According to BLYP, CuBaO2 (space group P4/mmm) has a lowest optical phonon at the zone centre (negative if imaginary) of 126.6 cm⁻¹.